DFT results

Task: estimate the r2SCAN result for ThTaN3 [Pnma, No. 62].
Answer: bulk modulus 257 GPa

Task: estimate the r2SCAN+rVV10 result for tetragonal FePd(100) on top of hexagonal WC(10-10), lattice match 2.
Answer: shortest interatomic distance across the interface 1.85 Å

Q: What does HSE06 with r2SCAN's spin-orbit shift give for a Mo0.75W0.25Se2/MoS2 heterobilayer?
A: The theoretical energy gap of MoS2 is 2.07 eV and the theoretical energy gap of Mo0.75W0.25Se2 is 1.78 eV.

Q: What does r2SCAN+rVV10 with HSE06 band edges give for a monoclinic ZnWO4(110)/tetragonal ZrO2(001) junction?
A: The band offset VBM(ZnWO4) − VBM(ZrO2) is 0.260 eV and the band offset CBM(ZnWO4) − CBM(ZrO2) is -1.08 eV.

Q: What does a dielectric-dependent hybrid + SOC give for the LaGa0.75Sc0.25O3–LaScO3 heterointerface, (001) orientation, at the in-plane lattice constant of K0.5Ag0.5TaO3 (remark: this method failed a lab check: barrier for electrons)?
A: The band offset CBM(LaScO3) − CBM(LaGa0.75Sc0.25O3) is -0.153 eV.

Q: What does r2SCAN+rVV10 with HSE06 band edges give for a tetragonal CuBS2(101)/cubic Sc2O3(100) junction?
A: The band offset VBM(CuBS2) − VBM(Sc2O3) is 2.11 eV and the band offset CBM(CuBS2) − CBM(Sc2O3) is -0.834 eV.

Task: estimate the HSE06 with r2SCAN's spin-orbit shift result for an YOBr/SnSe2 heterobilayer.
Answer: theoretical energy gap of SnSe2 1.45 eV and theoretical energy gap of YOBr 5.89 eV

Q: What does r2SCAN+rVV10 with HSE06 band edges give for a tetragonal Ba3In2O6(001)/monoclinic Ga2O3(100) junction?
A: The band offset VBM(Ba3In2O6) − VBM(Ga2O3) is 1.41 eV and the band offset CBM(Ba3In2O6) − CBM(Ga2O3) is -0.641 eV.